Computed values

Q: What does r2SCAN+rVV10//rev-vdW-DF2 give for AlClF(a) → AlF(a) + Cl(a) on the Al-terminated (100) face of RuAl (remark: the same calculation in rev-vdW-DF2 missed its lab check)?
A: The activation barrier from the adsorbed reactant is 0.56 eV.

Q: What does r2SCAN+rVV10//rev-vdW-DF2 give for the surface reaction SiF3CH3_ads → CH3_ads + SiF3_ads on tetragonal WSi2(112), Si termination (remark: the same calculation in rev-vdW-DF2 missed its lab check)?
A: The activation barrier from the adsorbed reactant is 1.56 eV and the energy of the transition state relative to the gas-phase reactant is 1.22 eV.

Q: What does r2SCAN+rVV10//rev-vdW-DF2 give for the reaction O2* → 2 O* on Ir(111) precovered with 1.9 acac per nm² (1.61 nm² cell, acac: acetylacetonate) (remark: the same calculation in rev-vdW-DF2 missed its lab check on clean surfaces' barriers; an adsorbed state may be short-lived; the barrier may be too high, as the path starts above the reactants' lowest state)?
A: The activation barrier from the adsorbed reactant is 0.49 eV.

Task: estimate the optB88-vdW//rev-vdW-DF2 result for the reaction Al(CH3)Cl2* → Al(CH3)Cl* + Cl* on Cu(111) (remark: the same calculation in rev-vdW-DF2 missed its lab check).
Answer: activation barrier from the adsorbed reactant 0.30 eV and energy of the transition state relative to the gas-phase reactant -0.94 eV

Q: What does rev-vdW-DF2 give for the dissociation of adsorbed HCOOH into adsorbed COOH and H on Ru(0001) at an EtCp precoverage of 1.9 nm⁻² (in-plane cell area 1.59 nm²) (remark: this method missed its lab check on clean surfaces' barriers)?
A: The activation barrier from the adsorbed reactant is 0.32 eV and the reverse activation barrier from the separately adsorbed products is 1.13 eV.

Task: estimate the rev-vdW-DF2 result for AlHI2* → AlHI* + I* on Al/Ni-terminated NiAl(110) (remark: this method missed its lab check).
Answer: activation barrier from the adsorbed reactant 0.09 eV and energy of the transition state relative to the gas-phase reactant -2.09 eV

Q: What does r2SCAN+rVV10//rev-vdW-DF2 give for CO2* → CO* + O* on Co/Si-terminated CoSi2(110) (remark: the same calculation in rev-vdW-DF2 missed its lab check)?
A: The activation barrier from the adsorbed reactant is 0.59 eV and the energy of the transition state relative to the gas-phase reactant is -0.38 eV.

Task: estimate the optB88-vdW//rev-vdW-DF2 result for the loss of one H atom from adsorbed NH3 to the Rh(211) surface, leaving NH2* and H* (remark: the same calculation in rev-vdW-DF2 missed its lab check).
Answer: activation barrier from the adsorbed reactant 0.91 eV and energy of the transition state relative to the gas-phase reactant -0.29 eV